DFT results

Task: estimate the r²SCAN result for LaIr<sub>2</sub>Si (No. 63).
Answer: ΔE<sub>f</sub> -1.07 eV per atom

Task: estimate the r2SCAN+U result for BeCoSiO<sub>4</sub> (No. 82).
Answer: ΔE<sub>f</sub> -2.52 eV per atom

Q: What does GGA-PBE give for NaTiMnH<sub>6</sub> (No. 216)?
A: The ΔE<sub>f</sub> is -0.16 eV per atom.

Task: estimate the r²SCAN result for AgNi<sub>2</sub>O<sub>4</sub> (No. 2).
Answer: ΔE<sub>f</sub> -0.84 eV per atom